Calculated properties

At the r2SCAN meta-GGA level, a free-standing [110] nanowire (d = 0.63 nm) of Nb (Im-3m) (8-atom repeat unit, axial transport at 300 K) (remark: not checked against measurements; very sensitive to the Fermi level) shows a ballistic Landauer conductance at μ − EF = -0.2 eV of 6.07 G₀, a ballistic Landauer conductance at μ − EF = -0.1 eV of 4.79 G₀, a ballistic Landauer conductance at μ − EF = +0.1 eV of 4.60 G₀ and a ballistic Landauer conductance at μ − EF = +0.2 eV of 5.83 G₀.

According to PBEsol + non-self-consistent spin-orbit coupling on rescaled r²SCAN geometries, a free-standing [100] nanowire (d = 0.65 nm) of Ta (Im-3m) (6-atom repeat unit, axial transport at 300 K) (remark: not checked against measurements) has a G_ball of 7.34 G₀, a ballistic conductance per unit cross-sectional area of 1.76 ×10¹⁵ S/m², a Sharvin conductance per unit area relative to the bulk value of 0.944 and a fraction of bulk conductivity at the same constant scattering time of 0.760.

According to r2SCAN meta-GGA, a free-standing [111] nanowire (d = 1.09 nm) of Pt-Al compound PtAl (P2_13) (wire stoichiometry Al27Pt27, 54 atoms in the 1D unit cell, temperature 300 K, axial current flow) (remark: not checked against measurements; partly reconstructed from the ideal cut; the k-mesh may miscount a channel) has a ballistic Landauer conductance at μ − EF = -0.2 eV of 2.42 G₀, a ballistic Landauer conductance at μ − EF = -0.1 eV of 2.37 G₀, a ballistic Landauer conductance at μ − EF = +0.1 eV of 2.12 G₀ and a ballistic Landauer conductance at μ − EF = +0.2 eV of 2.80 G₀.

At the DFT (PBEsol) level, a free-standing [111] nanowire (d = 0.73 nm) of Pt (Fm-3m) (19-atom repeat unit, axial transport at 300 K) (remark: not checked against measurements) shows a G_ball of 6.55 G₀, a ballistic conductance per unit cross-sectional area of 1.21 ×10¹⁵ S/m², a Sharvin conductance per unit area relative to the bulk value of 0.572, a fraction of bulk conductivity at the same constant scattering time of 0.407 and a majority-spin ballistic conductance fraction G_maj/(G_maj + G_min) of 55 %.

At the r²SCAN on rescaled PBEsol geometries level, a free-standing 1.31 nm diameter [110] nanowire of CoAl (Pm-3m) (48 atoms per repeat, as Al24Co24, 300 K, current along the wire) (remark: not checked against measurements; the k-mesh may miscount a channel) shows a ballistic Landauer conductance at μ − EF = -0.2 eV of 8.52 G₀, a ballistic Landauer conductance at μ − EF = -0.1 eV of 7.65 G₀, a ballistic Landauer conductance at μ − EF = +0.1 eV of 7.92 G₀ and a ballistic Landauer conductance at μ − EF = +0.2 eV of 6.50 G₀.

According to RPBE on rescaled r²SCAN geometries, a free-standing [001] nanowire (d = 1 nm) of titanium silicide TiSi2 (Fddd) (axes chosen so that a < b < c, 48-atom Ti16Si32 repeat unit, axial transport at 300 K) (remark: not checked against measurements; partly reconstructed from the ideal cut; functionals differ widely on its moments; the k-mesh may miscount a channel) has a G_ball of 1.77 G₀, a ballistic conductance per unit cross-sectional area of 0.171 ×10¹⁵ S/m², a Sharvin conductance per unit area relative to the bulk value of 0.324, a fraction of bulk conductivity at the same constant scattering time of 0.0751 and a majority-spin ballistic conductance fraction G_maj/(G_maj + G_min) of 42 %.

At the RPBE on rescaled r²SCAN geometries level, a free-standing [111] nanowire (d = 0.48 nm) of Cu (Fm-3m) (10-atom repeat unit, axial transport at 300 K) (remark: not checked against measurements; partly reconstructed from the ideal cut) shows a G_ball of 3.00 G₀, a ballistic conductance per unit cross-sectional area of 1.19 ×10¹⁵ S/m², a Sharvin conductance per unit area relative to the bulk value of 1.12 and a fraction of bulk conductivity at the same constant scattering time of 1.07.

According to PBEsol + non-self-consistent spin-orbit coupling on rescaled r²SCAN geometries, a free-standing [100] nanowire (d = 0.96 nm) of Ir-Al compound IrAl (Pm-3m) (wire stoichiometry Al8Ir8, 16 atoms in the 1D unit cell, temperature 300 K, axial current flow) (remark: not checked against measurements) has a ballistic Landauer conductance at μ − EF = -0.2 eV of 8.98 G₀, a ballistic Landauer conductance at μ − EF = -0.1 eV of 7.99 G₀, a ballistic Landauer conductance at μ − EF = +0.1 eV of 6.58 G₀ and a ballistic Landauer conductance at μ − EF = +0.2 eV of 7.00 G₀.